Computed values

Compound; System; Theory; Remark; 0/-1 CTL referenced to the VBM of amorphous InGaZnO₄ [eV]; -1/-2 CTL referenced to the VBM of amorphous InGaZnO₄ [eV]
interstitial O near the interface of amorphous SiO2 on amorphous InGaZnO4; 1.7 Å into the amorphous InGaZnO4 from interface 2, bonded to 1 O at charge +2, bonded to 1 Ga + 1 In + 1 Zn at charge -2; r2SCAN; "one site in one model; a metastable level in HSE06; the glass itself may hold the carrier; not converged with the cell's size; the same calculation in HSE06 missed its lab check"; 1.35; 0.70